monoclinic CsAu2Cl2I (P2_1/m, no. 11) by AM05 (remark: doubtful: it includes the strain energy of another functional's geometry) → formation energy -0.63 eV/atom
orthorhombic PbSeS (Ima2, no. 46) by DFT-LDA → formation energy -0.41 eV/atom
orthorhombic Ni4Mn3Cu (Fmm2, no. 42) by DFT-LDA (remark: doubtful: it includes the strain energy of another functional's geometry) → formation energy 0.28 eV/atom
trigonal ordered Sn0.5Ge0.5C3 (P3m1, no. 156) by DFT (PBEsol) → formation energy 1.24 eV/atom
monoclinic NiCo4Pd (P2/m, no. 10) by N12 → formation energy 0.05 eV/atom
ZrW2S5Se (Cm) by r2SCAN+rVV10 → formation energy -1.04 eV/atom
WTiSi2 (Imm2) by DFT (PBEsol) → formation energy -0.38 eV/atom
tetragonal Li2CaTiO4 (I-42m, no. 121) by HSE06 hybrid DFT → formation energy -2.84 eV/atom
orthorhombic Fe2CoSn3 (Cmmm, no. 65) by HSE06 hybrid DFT → formation energy -0.02 eV/atom
rhombohedral Ga4SiGe3O14 (R-3m, no. 166) by DFT (PBEsol) → formation energy -1.79 eV/atom
rhombohedral InGa5BSb7 (R3m, no. 160) by r2SCAN meta-GGA → formation energy -0.06 eV/atom
cubic MgZr3N (Pm-3m, no. 221) by PET-OMAD-S (machine-learned potential) → formation energy -0.83 eV/atom
monoclinic P2SSe2 (C2/m, no. 12) by rVV10 → formation energy -0.03 eV/atom
monoclinic MgVO2 (C2/m, no. 12) by r2SCAN meta-GGA → formation energy -2.59 eV/atom
rhombohedral Cs2SnHgBr6 (R-3, no. 148) by vdW-DF → formation energy -1.66 eV/atom
orthorhombic CaLuGaSi (Amm2, no. 38) by r2SCAN meta-GGA → formation energy -0.64 eV/atom